Zn(N3)2 (zinc azide) (P21/c, No. 14) | r2SCAN+rVV10 | highest vibration at Γ, without the longitudinal shift 2278 cm⁻¹ | scattering efficiency of the strongest Raman line between 120 and 400 cm⁻¹ 180.4 10⁻⁹ per cm and steradian | share of the strongest Raman line between 120 and 400 cm⁻¹ in the spectrum's area 13 % | scattering efficiency of all the Raman lines between 120 and 400 cm⁻¹, longitudinal ones aside 528.8 10⁻⁹ per cm and steradian
In2Mg2Ba (I4/mmm, No. 139) | r2SCAN+rVV10 | highest vibration at Γ, without the longitudinal shift 210 cm⁻¹ | lowest optical vibration 71 cm⁻¹ | frequency of Ba in step with its own copies 72.1 cm⁻¹
Mg2Al3B10 (P6/mmm) | DFT (r2SCAN) | highest vibration at Γ, without the longitudinal shift 964 cm⁻¹ | lowest optical vibration 75 cm⁻¹ | root-mean-square frequency of the vibrations 544 cm⁻¹
Zn6RhCa2 (P-3m1, No. 164) | DFT (r2SCAN) | highest vibration at Γ, without the longitudinal shift 225 cm⁻¹ | lowest optical vibration 88 cm⁻¹ | frequency of Ca in step with its own copies 180.2 cm⁻¹
scheelite-type hafnium germanate | DFT (r2SCAN) | highest vibration at Γ, without the longitudinal shift 800 cm⁻¹ | strongest Raman line between 120 and 400 cm⁻¹ 386 cm⁻¹ | scattering efficiency of the strongest Raman line between 120 and 400 cm⁻¹ 79.7 10⁻⁹ per cm and steradian | share of the strongest Raman line between 120 and 400 cm⁻¹ in the spectrum's area 20 % | scattering efficiency of all the Raman lines between 120 and 400 cm⁻¹, longitudinal ones aside 140.7 10⁻⁹ per cm and steradian
orthorhombic samarium aluminate | DFT (r2SCAN) | highest vibration at Γ, without the longitudinal shift 760 cm⁻¹ | scattering efficiency of the strongest Raman line between 120 and 400 cm⁻¹ 79.5 10⁻⁹ per cm and steradian | share of the strongest Raman line between 120 and 400 cm⁻¹ in the spectrum's area 28 % | scattering efficiency of all the Raman lines between 120 and 400 cm⁻¹, longitudinal ones aside 218.0 10⁻⁹ per cm and steradian
Pd3P (I-4, No. 82) | DFT (r2SCAN) | highest vibration at Γ, without the longitudinal shift 335 cm⁻¹ | lowest optical vibration 35 cm⁻¹ | root-mean-square frequency of the vibrations 172.1 cm⁻¹
Ru7B3 (P63mc) | DFT (r2SCAN) | highest vibration at Γ, without the longitudinal shift 650 cm⁻¹